First-principles data

Task: estimate the r²SCAN+rVV10 result for TiMoC2 in R3m.
Answer: E_form -0.6 eV atom⁻¹

Q: What does LAK give for MgZr2Rh in P4mm (remark: doubtful: it includes the strain energy of another functional's geometry)?
A: The E_form is -0.4 eV atom⁻¹.

Q: What does PET-OMat-S (machine-learned potential) give for Hf2WIn in P4/mmm?
A: The E_form is -0.1 eV atom⁻¹.

Q: What does r²SCAN+SOC give for CaAg2Sn in P4/mmm?
A: The E_form is -0.2 eV atom⁻¹.

Q: What does GGA-PBEsol give for NbGe in P63/mmc?
A: The E_form is -0.1 eV atom⁻¹.

Task: estimate the HSE result for AuInSb in P4/nmm (remark: doubtful: it includes the strain energy of another functional's geometry).
Answer: E_form -0.1 eV atom⁻¹

Task: estimate the TM result for CoAu2AgIn in P3m1 (remark: doubtful: it includes the strain energy of another functional's geometry).
Answer: E_form 0.2 eV atom⁻¹

Q: What does mBEEF give for CaCoF6 in R-3m (remark: doubtful: it includes the strain energy of another functional's geometry)?
A: The E_form is -2.6 eV atom⁻¹.

Q: What does MS1 give for Zr6CO2 in P-31m (remark: doubtful: it includes the strain energy of another functional's geometry)?
A: The E_form is -1.4 eV atom⁻¹.

Q: What does PET-OMat-S (machine-learned potential) give for Cu2CdSnSTe3 in Cm?
A: The E_form is -0.3 eV atom⁻¹.

Q: What does rev-vdW-DF2 give for SnMo3S6Te2 in P3m1 (remark: doubtful: it includes the strain energy of another functional's geometry)?
A: The E_form is -0.6 eV atom⁻¹.

Task: estimate the HSE result for AgHg2GaSe2S2 in Fmm2.
Answer: E_form -0.4 eV atom⁻¹

Task: estimate the rSCAN result for ZrTi2VGe2 in P4mm (remark: doubtful: it includes the strain energy of another functional's geometry).
Answer: E_form -0.5 eV atom⁻¹

Task: estimate the r²SCAN result for BaIrZnIn in R3m.
Answer: E_form -0.4 eV atom⁻¹

Q: What does DFT-LDA give for ZnTiGa2 in P4/mmm?
A: The E_form is -0.5 eV atom⁻¹.

Task: estimate the DFT-LDA result for ordered Mg0.25Zn0.75Se in P3m1.
Answer: E_form -0.8 eV atom⁻¹